Computed values

magnesium palladium antimonide (Mg3Pd4Sb) in C2/m by rMS-RPBEl => DOS near E_F (about ±0.4 eV) 0.321 states/eV per atom
copper antimonide (Cu11Sb3) in Pm, Pd_Cu (site 6 of 6), 1 in 22 by DFT-HSE06 => DOS near E_F (about ±0.4 eV) 0.188 states/eV per atom
lanthanum yttrium scandium telluride (La2Y3ScTe6) in C2/m by DFT-HSE06 => DOS near E_F (about ±0.4 eV) 0.538 states/eV per atom
HfPdBi in P-62m by N12 => DOS near E_F (about ±0.4 eV) 0.633 states/eV per atom
hexagonal GeMn3 in P6_3/mmc, Ni_Ge, 1 in 6 by DFT-HSE06 => DOS near E_F (about ±0.4 eV) 0.434 states/eV per atom, spin polarization near E_F -44.06 %, net magnetic moment of the simulation cell (spin only) 70.99 Bohr magnetons, maximum local spin moment 4.032 Bohr magnetons
C2Hf2N3Ti3 in R-3m, W_Hf, 1 in 8 by DFT-r2SCAN => DOS near E_F (about ±0.4 eV) 0.329 states/eV per atom
IrPt4Ni5 intermetallic in P4/mmm, Pd_Pt (site 2 of 2), 25% Pd by DFT (LDA) => DOS near E_F (about ±0.4 eV) 1.564 states/eV per atom, spin polarization near E_F -18.19 %, net magnetic moment of the simulation cell (spin only) 2.389 Bohr magnetons, maximum local spin moment 0.622 Bohr magnetons
Ta8Nb in I4/mmm, neutral Nb-on-Ta antisite (next to 8 Ta), 27-atom cell by r2SCAN+rVV10 => DOS near E_F (about ±0.4 eV) 1.281 states/eV per atom